LAK on r2SCAN geometries gives an O atom (neighbours Ga at 1.82 Å (which has 4 O), Zn at 1.90 Å (4 O), Zn at 2.05 Å (4 O); 2.6 Å from the defect) at interstitial H (charge -1; as H on metal; nearest metals In at 1.8 Å, In at 1.9 Å, Ga at 3.1 Å, Ga at 3.2 Å and Zn at 3.4 Å) in a-InGaZnO4 (remark: such values missed their lab check; a learned potential made the glass; usually not the lowest form at this charge; includes a lasting rearrangement of the glass) a quadrupole coupling C_Q of ¹⁷O of -3.74 MHz and a field-gradient asymmetry η of 0.77.
DFT (r2SCAN) gives an O atom (bonded to 3 In; 2.93 Å from the defect) at an O vacancy holding two H (charge +2; as one H on metal and a hydroxyl; the missing O was bonded to 3 In; nearest metals In at 1.8 Å, In at 2.3 Å, In at 2.3 Å, In at 3.2 Å and In at 3.6 Å) in amorphous In-Ga-Zn oxide (In:Ga:Zn = 10:1:1) (remark: such values missed their lab check; a learned potential made the glass) a quadrupole coupling C_Q of ¹⁷O of 5.89 MHz and a field-gradient asymmetry η of 0.32.